First-principles data

r²SCAN+rVV10 predicts that MgSn2Br4Cl2 (C2/m) has a V/N of 30.3 Å³/atom.